First-principles data

1. P63/mmc MgMoN2(10-12) on Pnma SrZrO3(010): r2SCAN+rVV10 with HSE06 band edges VBM of MgMoN2 relative to SrZrO3 3.35 eV, CBM of MgMoN2 relative to SrZrO3 -0.67 eV
2. HfSiO4 with a crystalline V3HfN4 metal gate: r2SCAN meta-GGA (remark: a learned potential made the glass) separated-electrode WF 3.027 eV, work of separation W_sep without relaxation 1.301 J/m²
3. 4H-SiC(0001) contacted by PtCoO2: r2SCAN meta-GGA specific interfacial energy -4.47 J/m²
4. Si(110) contacted by RhSn2: r2SCAN with HSE06 band edges (remark: this method failed its lab check) φBn 0.66 eV, φBp 0.46 eV
5. 2D heterostructure PtSeS/PtTeSe: r2SCAN+rVV10 with HSE06 band edges CBM of PtSeS relative to PtTeSe 0.001 eV
6. orthorhombic Sc2Se3(001)/tetragonal Ga2AsP(100) [zincblende (110)] interface: r2SCAN+rVV10 with HSE06 band edges VBM of Sc2Se3 relative to Ga2AsP -0.53 eV, CBM of Sc2Se3 relative to Ga2AsP -1.05 eV
7. Pmc21 InGaN2(100) [wurtzite (11-20)] on R-3m LiRhO2(0001): r2SCAN+rVV10 with HSE06 band edges VBM of InGaN2 relative to LiRhO2 0.46 eV, CBM of InGaN2 relative to LiRhO2 -1.32 eV
8. cubic NbN(100)/tetragonal ZrH2(112): r2SCAN+rVV10 separation work 2.14 J/m², shortest interatomic distance across the interface 2.13 Å, contact potential difference (CPD) -0.06 eV
9. GaAs–ZnS0.25Se0.75 heterointerface on a (110) GaAs substrate: HSE06 + SOC (remark: this method failed a lab check: barrier for electrons) CBM of ZnS0.25Se0.75 relative to GaAs 0.041 eV
10. orthorhombic WTe2(001)/orthorhombic CaTi2O4(010): r2SCAN+rVV10 separation work 0.77 J/m², shortest interatomic distance across the interface 2.71 Å, contact potential difference (CPD) 0.32 eV
11. Ni3Sn4 on c-BN(001): r2SCAN with HSE06 band edges (remark: this method failed its lab check) φBn 3.26 eV, φBp 2.52 eV
12. tetragonal InGaAs2(100) [zincblende (110)]/cubic VFeSb(110): r2SCAN+rVV10 separation work 2.40 J/m², shortest interatomic distance across the interface 2.30 Å, interface dipole -0.01 eV